First-principles data

rev-vdW-DF2 gives a C5H5 adsorbate layer on the molybdenum (321) surface (1.67 nm² cell) (remark: not checked against measurements) a mean formation energy per adsorbate (4.2 per nm², against CH4(g) and H2(g)) of 4.13 eV.